Computed values

When gaseous BMe2(dmae) (name: (2-dimethylaminoethoxy)dimethylborane) is calculated with binary-encounter-Bethe (BEB) theory on Hartree-Fock orbitals with an ωB97M-V threshold (remark: not checked against measurements), the total electron-impact ionization cross section Q_ion(10 eV) is 0.218 Å², the total electron-impact ionization cross section Q_ion(12 eV) is 0.565 Å², the total electron-impact ionization cross section Q_ion(15 eV) is 2.06 Å², the total electron-impact ionization cross section Q_ion(20 eV) is 6.42 Å², the total electron-impact ionization cross section Q_ion(30 eV) is 13.5 Å² and the total electron-impact ionization cross section Q_ion(50 eV) is 19.7 Å². We ran r²SCAN on the iron interstitial in monoclinic HfO₂ (lowest-energy structure taken separately for each charge) (remark: the supercell may bias an open shell's anisotropy; not checked against measurements) and found that its gradient of formation energy against tensile biaxial strain, (001) plane, charge +2, p-type limit (EF at VBM) is -120 meV/% and its strain coefficient of the formation energy for uniaxial stress along [100], tension positive, charge state q = +2, EF = VBM is 12 meV/%. We ran r²SCAN on vanadium diffusion via vacancies in Ti₂N (No. 136) (Ti sublattice, paired with V_Ti, rich limits at the elemental references or the onset of spontaneous vacancy formation, other compounds not considered) (remark: this method missed its lab check; diffusion in real samples may be far faster) and found that its activation energy of diffusion with equilibrium vacancies, Ti-rich is 6.44 eV and its activation energy of diffusion with equilibrium vacancies, N-rich is 4.24 eV. When a Zn atom (bonded to 4 O; 3.20 Å from the defect) at an O vacancy (charge +2; the missing O was bonded to 1 In, 1 Ga and 1 Zn; nearest metals In at 2.2 Å, Ga at 2.3 Å, Zn at 2.4 Å, Zn at 3.2 Å and Zn at 3.3 Å) in amorphous In-Ga-Zn-O (In:Ga:Zn = 1:1:2) is calculated with HSE06 on r2SCAN geometries (remark: such values missed their lab check; a learned potential made the glass; the sign means little, as η is near 1), the ⁶⁷Zn quadrupole coupling constant (C_Q) is -33.0 MHz. When SiH₃SiH₂ adsorbed on Si-terminated CoSi₂(111) carrying 3.4 preadsorbed C2H5C5H4 per nm² (cell cross-section 1.49 nm^2) is calculated with optB88-vdW//rev-vdW-DF2 (remark: the same calculation in rev-vdW-DF2 missed its lab check on clean surfaces; the layer has a lower arrangement that the search missed), the formation energy referenced to gas-phase SiH₄ and H₂ is -0.24 eV. We ran r²SCAN on rock salt AlN with P on 8.33% of the anion sites (stress-free, Al48P4N44 cell) (remark: the same calculation in r2SCAN+rVV10 missed its lab check) and found that its total energy relative to the wurtzite structure is 483.6 meV per formula unit. When Ir(C₂H₄)₂(acac) adsorbed on the (111) facet of iridium precovered with 15.5 Zn per square nanometre (1.61 nm² cell, acac: acetylacetonate) is calculated with r2SCAN+rVV10//rev-vdW-DF2 (remark: the same calculation in rev-vdW-DF2 missed its lab check on clean surfaces), the adsorption energy E_ads (negative = bound) is -1.04 eV. We ran r2SCAN+rVV10//rev-vdW-DF2 on boron-assisted abstraction RuCl₂(CO)₃* + B* → RuCl(CO)₃* + BCl* on Ru(0001) precovered with 23.9 B per nm² (cell cross-section 1.59 nm^2) (remark: the same calculation in rev-vdW-DF2 missed its lab check on clean surfaces' barriers; the barrier may be too high, as the path starts above the reactants' lowest state; the surface itself rearranges; the layer rearranges into a higher form than its reference, and a lower one may exist; the search may have missed a lower arrangement of the layer; the clean surface's cell may differ in width) and found that its coverage-induced shift of the transition-state energy from its clean-surface value, both relative to the gas phase is 3.76 eV.